Calculated properties

formula; case; theory; remark; ΔE_rxn (separated reactants → adsorbed products) [eV]
amorphous HfO2 film surface with an areal OH density of 6.7/nm²; reaction O-H* + acetone → O-(acetone·H)*, surface cell area 1.19 nm²; r2SCAN+rVV10; "not checked against measurements; includes a surface proton's move; one patch of a glass that a learned potential made"; -0.60